DFT results

BEEF-vdW on rev-vdW-DF2 geometries gives an ordered monolayer of the sulfonic acid C10H5F17O3S (R-SO3H → RSO3* + ½ H2, R = 1H,1H,2H,2H-perfluorodecyl) on clean Ta(110) (2.61 molecules/nm², 1 per cell) (remark: not checked against measurements) a SAM formation energy per molecule vs the unfunctionalized surface and gas-phase precursor (negative if exothermic) of -3.05 eV and a substrate work function before coating of 5.01 eV.
rev-vdW-DF2 gives an ordered monolayer of the phosphonic acid C10H6F17O3P (R-PO(OH)2 → RPO3H* + ½ H2, R = 1H,1H,2H,2H-perfluorodecyl) on bare WC(0001), ending in W (3.42 molecules/nm², 1 per cell) (remark: not checked against measurements) a SAM formation energy per molecule vs the unfunctionalized surface and gas-phase precursor (negative if exothermic) of -3.34 eV, an energy change per unit area on reaction of the gas with the uncoated surface (negative if energy is released) of -11.4 eV/nm² and a substrate work function before coating of 5.12 eV.
r2SCAN+rVV10 on rev-vdW-DF2 geometries predicts that an ordered monolayer of the sulfonic acid C8H18O3S (R-SO3H → RSO3* + ½ H2, R = octyl) on clean Ir(111) (5.24 molecules/nm², 1 per cell) (remark: not checked against measurements; a thicker slab probably binds a little more strongly) has a SAM formation energy per molecule vs the unfunctionalized surface and gas-phase precursor (negative if exothermic) of -1.72 eV.
optB88-vdW on rev-vdW-DF2 geometries gives an ordered monolayer of the thiol C6H5F9S (R-SH → RS* + H*, R = 1H,1H,2H,2H-perfluorohexyl, H* on a surface anion) on bare wurtzite ZnO(10-10) (1.99 molecules per nm², 1 per cell) (remark: not checked against measurements) a SAM formation energy per molecule vs the unfunctionalized surface and gas-phase precursor (negative if exothermic) of -2.84 eV.
optB88-vdW on rev-vdW-DF2 geometries gives an ordered monolayer of the thiol C6HF5S (R-SH → RS* + ½ H2, R = pentafluorophenyl) on clean Ru(0001) (3.17 molecules/nm², 2 per cell) (remark: not checked against measurements; a ring has leant over, and binds through its carbons) a SAM formation energy per molecule vs the unfunctionalized surface and gas-phase precursor (negative if exothermic) of -2.61 eV.
rev-vdW-DF2 gives an ordered monolayer of the carboxylic acid C11H5F17O2 (R-COOH → RCOO* + ½ H2, R = 1H,1H,2H,2H-perfluorodecyl) on clean Ni(111) (3.21 molecules/nm², 1 per cell) (remark: not checked against measurements) a SAM formation energy per molecule vs the unfunctionalized surface and gas-phase precursor (negative if exothermic) of -1.48 eV, an energy change per unit area on reaction of the gas with the uncoated surface (negative if energy is released) of -4.8 eV/nm² and a substrate work function before coating of 5.38 eV.
rev-vdW-DF2 predicts that an ordered monolayer of the silanetriol C12H25F3O3Si (O-H* + R-Si(OH)3 → O-Si(OH)2R* + H2O, R = 12,12,12-trifluorododecyl) on 4H-polytype SiC(0001) with every topmost Si atom bearing one OH (4.07 molecules/nm², 1 per cell) (remark: not checked against measurements; on the hexagonally stacked one of this polytype's two terraces; the silanes aren't cross-linked) has a SAM formation energy per molecule vs the unfunctionalized surface and gas-phase precursor (negative if exothermic) of -1.34 eV and an energy change per unit area on reaction of the gas with the uncoated surface (negative if energy is released) of -5.4 eV/nm².
rev-vdW-DF2 predicts that an ordered monolayer of the alcohol C10H5F17O (R-OH → RO* + H*, R = 1H,1H,2H,2H-perfluorodecyl, H* on a surface anion) on bare rutile SnO2(110) (1.86 molecules per nm², 2 per cell) (remark: not checked against measurements; sensitive to the slab's thickness) has a SAM formation energy per molecule vs the unfunctionalized surface and gas-phase precursor (negative if exothermic) of -2.52 eV and an energy change per unit area on reaction of the gas with the uncoated surface (negative if energy is released) of -4.7 eV/nm².
rev-vdW-DF2 predicts that an ordered monolayer of the thiol C6H6S (R-SH → RS* + ½ H2, R = phenyl) on clean Rh(111) (4.02 molecules/nm², 2 per cell) (remark: not checked against measurements; a ring has leant over, and binds through its carbons) has a SAM formation energy per molecule vs the unfunctionalized surface and gas-phase precursor (negative if exothermic) of -2.17 eV and an energy change per unit area on reaction of the gas with the uncoated surface (negative if energy is released) of -8.7 eV/nm².